When neutral interstitial H in BaSrMgPd [No. 160] (periodic cell with 28 atoms) is calculated with LDA, the density of states within about 0.4 eV of the Fermi level is 0.603 states/eV per atom.
When SrPt3Ga2 [No. 191] is calculated with SG4, the density of states within about 0.4 eV of the Fermi level is 0.297 states/eV per atom.
When MgTaNi2 [P4/mmm] is calculated with r²SCAN, the density of states within about 0.4 eV of the Fermi level is 0.604 states/eV per atom.
We ran vdW-DF-C09 on Pt-site Al in MgHfPtZn [No. 216] (25% Al-doped) and found that its density of states within about 0.4 eV of the Fermi level is 0.339 states/eV per atom.
We ran HSEsol on Mg2La3Ag [No. 123] and found that its density of states within about 0.4 eV of the Fermi level is 0.812 states/eV per atom.
We ran WC on L12 Pt3In and found that its density of states within about 0.4 eV of the Fermi level is 0.696 states/eV per atom.
We ran r2SCAN+SOC on PtPd4Cu3 [No. 51] and found that its density of states within about 0.4 eV of the Fermi level is 0.830 states/eV per atom.
We ran vdW-DF2 on Pd-site Cu (site 3 of 3) in Fe6CoPd3Ni2 [No. 99] (8.33% Cu-doped) and found that its density of states within about 0.4 eV of the Fermi level is 0.952 states/eV per atom, its spin polarisation near the Fermi level is -58.72 %, its net spin moment of the cell is 80.38 μB and its largest spin moment on one atom is 2.789 μB.
When Ti2PS2 [No. 166] is calculated with TM, the density of states within about 0.4 eV of the Fermi level is 0.440 states/eV per atom.
When V4CrFe3 [P4/mmm] is calculated with r²SCAN (remark: doubtful), the density of states within about 0.4 eV of the Fermi level is 0.800 states/eV per atom, the spin polarisation near the Fermi level is 25.99 % and the largest spin moment on one atom is 1.911 μB.
We ran HSE on TiIrCuAl [No. 216] and found that its density of states within about 0.4 eV of the Fermi level is 0.554 states/eV per atom.
When Cu4Ge [No. 87] is calculated with r2SCAN+SOC, the density of states within about 0.4 eV of the Fermi level is 0.252 states/eV per atom.